{"compound": "initially clean α-MoO3(010) after 1:2 replacement of oxygen by chlorine (3.1 O nm⁻² replaced)", "system": "1.29 nm² cell", "method": "r2SCAN+rVV10", "remark": "a rebuilt layer, which a real surface needn't reach; the slab may be too thin", "ΔV_vac relative to the unmodified surface, referenced to the bulk-like potential in the slab interior [eV]": -0.71}
{"compound": "initially clean monoclinic WO3(001) with 2.8 O per nm² each replaced by 2 F", "system": "1.08 nm² cell", "method": "RPBE//r2SCAN+rVV10", "ΔV_vac relative to the unmodified surface, referenced to the bulk-like potential in the slab interior [eV]": 0.87}
{"compound": "fluorinated anatase-phase TiO2(101) with 5.2 and 5.2 nm⁻² of terminal and bridging F respectively, after replacing 5.2 nm⁻² O by 2 F each", "system": "1.16 nm² cell", "method": "RPBE//r2SCAN+rVV10", "remark": "a rebuilt layer, which a real surface needn't reach", "ΔV_vac relative to the unmodified surface, referenced to the bulk-like potential in the slab interior [eV]": 0.02}
{"compound": "reconstructed clean β-Si3N4(0001) surface after adsorption of 0.7 HF molecules per nm²", "system": "1.50 nm² cell", "method": "rev-vdW-DF2//r2SCAN+rVV10", "ΔV_vac relative to the unmodified surface, referenced to the bulk-like potential in the slab interior [eV]": -0.19}
{"compound": "Si(111)-(2×2) adatom/rest-atom model + 5.9 HBr/nm² (adsorbed on the bare surface)", "system": "1.53 nm² cell", "method": "r2SCAN+rVV10", "remark": "a rebuilt layer, which a real surface needn't reach; this method missed its lab check on level shifts", "ΔV_vac relative to the unmodified surface, referenced to the bulk-like potential in the slab interior [eV]": 0.43}
{"compound": "hydroxylated monoclinic ZrO2(-111), with 4.5 bridging OH per nm², after adsorbing 3.0 HCl per nm²", "system": "1.33 nm² cell", "method": "rev-vdW-DF2//r2SCAN+rVV10", "remark": "a rebuilt layer, which a real surface needn't reach", "ΔV_vac relative to the unmodified surface, referenced to the bulk-like potential in the slab interior [eV]": 0.95}
{"compound": "initially bare GaN(10-10), after replacing 4.1 N per nm² by 3 F each", "system": "0.99 nm² cell", "method": "HSE06//r2SCAN+rVV10", "ΔV_vac relative to the unmodified surface, referenced to the bulk-like potential in the slab interior [eV]": 2.73}
{"compound": "Al2O3 (amorphous, initially bare) after O → S substitution at 7.2 nm⁻²", "system": "1.11 nm² cell", "method": "rev-vdW-DF2//r2SCAN+rVV10", "remark": "a rebuilt layer, which a real surface needn't reach; one patch of a glass that a learned potential made", "ΔV_vac relative to the unmodified surface, referenced to the bulk-like potential in the slab interior [eV]": 0.96}